crystal, symmetry, method, result
wurtzite-derived beryllium silicon nitride, -, HISS, theoretical direct band gap 7.479 eV
rhombohedral TlBiSe3, R3m, PET-OMAD-S+D3(BJ) (machine-learned potential), V/N 25.3 Å^3/atom